Computed values

orthorhombic AgAlTeSe (I2₁2₁2₁, no. 24), neutral missing Se atom (v_Se), Se-rich regime | r2SCAN+rVV10 | formation energy E_f: 2.77 eV
monoclinic Ti₆BN₃ (P2₁/m, no. 11), neutral missing N atom (v_N), N-rich regime | r2SCAN | formation energy E_f: 4.15 eV
tetragonal Ca₃BN₃ (P4/mmm, no. 123), neutral missing N atom (v_N), N-rich regime | r2SCAN | formation energy E_f: 3.04 eV
CuGa2AsSe2 (I-4m2), neutral Se vacancy, Se-rich | r2SCAN | formation energy E_f: 2.99 eV
tetragonal AuBi₂ (I4/mmm, no. 139), neutral missing Bi atom (v_Bi), Bi-rich regime | r2SCAN+rVV10 | formation energy E_f: 0.00 eV
hexagonal Hf₂GeN (P6₃/mmc, no. 194), neutral missing N atom (v_N), N-rich regime | r2SCAN | formation energy E_f: 3.72 eV
tetragonal Ti₂CO (I4₁/amd, no. 141), neutral missing O atom (v_O), O-rich regime | r2SCAN | formation energy E_f: 5.12 eV
Sr3Au4Ge4 (Immm), neutral Sr vacancy, Sr-rich | r2SCAN | formation energy E_f: 3.59 eV